Simulation summary

We ran HISS on Ge on Si's site next to a vacancy of N in β-Si3N4 [P63/m] (on the N site with 3 Si neighbours at a mean 1.74 Å, net spin 0 μB at charge -1 and 1 μB at charge -2, in a metastable form at charge -1) (remark: such values missed their lab check) and found that its relaxation energy (charge -1, from the geometry of charge -2) is 1.11 eV, its Huang Rhys factor (charge -1, from the geometry of charge -2) is 21, its effective phonon energy (charge -1, along the -1/-2 configuration coordinate) is 46 meV, its relaxation energy (charge -2, from the geometry of charge -1) is 1.01 eV, its Huang Rhys factor (charge -2, from the geometry of charge -1) is 21 and its effective phonon energy (charge -2, along the -1/-2 configuration coordinate) is 41 meV.
We ran LAK ΔSCF on r²SCAN geometries on an In atom (neighbours O at 2.13, 2.18, 2.24, 2.27 and 2.27 Å; H at 1.84 Å; nearest metal Zn at 2.85 Å; 1.84 Å from the defect) at interstitial H (charge -1; as H on metal; nearest metals In at 1.8 Å, Zn at 2.2 Å, Zn at 2.5 Å, Zn at 3.2 Å and In at 3.3 Å) in amorphous mixed oxide of indium, gallium and zinc in the atomic proportions 5:1:6 (remark: not checked against measurements; a learned potential made the glass; usually not the lowest form at this charge; without the cell's charged background, about 0.2 eV higher per unit of positive charge) and found that its core-level In 3d binding-energy shift (relative to its element's mean in the defect-free film) is -0.54 eV.
We ran harmonic transition-state theory on r²SCAN+rVV10//rev-vdW-DF2 on the reaction Ru(CH2CHCH2)2(cod)* → Ru(cyclo[CCH2CH2CHCHCH2CH2CH])(CH2CHCH2)2* + H* on Ru(0001) (cod: 1,5-cyclooctadiene) (remark: the same calculation in rev-vdW-DF2 missed its lab check on barriers; it probably has a faster way to split) and found that its log10 of the forward rate constant in s⁻¹ (200 °C) is 7.7, its log10 of the forward rate constant in s⁻¹ (300 °C) is 8.6, its log10 of the forward rate constant in s⁻¹ (400 °C) is 9.3, its log10 of the backward rate constant in s⁻¹ (300 °C, per site at unit coverages) is -17.9 and its log10 of the reaction probability per collision from the gas (300 °C) is 0.0.
When a free-standing (001) slab of polar orthorhombic (Pca21) HfO2 with 6 cation layers (c-axis polarization, 1×2 surface periodicity, positive face gaining and negative face losing 1 O²⁻ per 52 Å²) is calculated with r²SCAN+rVV10 (remark: not checked against measurements), the mean bond length of O bound to 2 cations (at the polarization's negative face) is 1.96 Å, the mean Bader charge of O bound to 2 cations (at the polarization's negative face) is -1.23 e, the mean bond length of O bound to 3 cations (at the polarization's negative face) is 2.13 Å and the mean Bader charge of O bound to 3 cations (at the polarization's negative face) is -1.34 e.
When pentakis(dimethylamido)tantalum adsorbed on a full inhibitor layer of bis(dimethylamino)dimethylsilane (bound by SiMe2(NMe2)2 → SiC4H12N* + C2H6N*; 1.3 per nm²) on bare W(110) (1.48 nm² cell) is calculated with transition-state theory on optB88-vdW//r²SCAN+rVV10 (remark: not checked against measurements; with estimated vibrations), the log10 of the rate constant of molecular desorption in s⁻¹ (150 °C) is 10.1 and the log10 of the rate constant of molecular desorption in s⁻¹ (250 °C) is 12.0.
When a Cl atom (bonded to 2 Al; one of 2 alike) of gaseous chlorodimethylaluminium dimer ([AlMe2Cl]2) (free gas-phase molecule) is calculated with HSE06 ΔSCF on r²SCAN+rVV10 geometries (remark: its lab check passed, but lacked some of these elements), the core-level Cl 2p3/2 binding energy (from the vacuum level, calibrated to one measured line) is 206.06 eV and the core-level Cl 2p3/2 binding-energy shift (relative to Cl bonded to H in gaseous HCl) is -1.33 eV.
We ran r2SCAN on Cu on Zr's site in Pb2ZrTiO6 [R3m] (remark: this charge state isn't settled) and found that its distance from the Cu atom to its nearest neighbour, O (charge +3) is 1.94 Å, its displacement of the Cu atom from the lattice site (charge +3) is 0.36 Å, its distance from the Cu atom to its nearest neighbour, O (charge -1) is 1.94 Å, its displacement of the Cu atom from the lattice site (charge -1) is 0.12 Å, its distance from the Cu atom to its nearest neighbour, O (charge -2) is 1.95 Å and its displacement of the Cu atom from the lattice site (charge -2) is 0.21 Å.
When Hf0.5Zr0.5O2:(La,W) in the polar Pca2₁ phase, on 12.5% and 6.25% of cation sites respectively (0 GPa, Hf13Zr13La4W2O64 quasirandom supercell, single configuration, single domain, 1-axis on the long axis, 3-axis on the polarization vector as defined from cubic fluorite) is calculated with r²SCAN+rVV10 (remark: not checked against measurements), the piezoelectric constant d33 is -4.9 pm/V, the piezoelectric constant d31 is -6.6 pm/V, the piezoelectric constant d32 is 0.9 pm/V, the piezoelectric constant d15 is -3.9 pm/V, the piezoelectric constant d24 is 7.9 pm/V and the piezoelectric constant d33,f of a clamped film (along c) is -6.28 pm/V.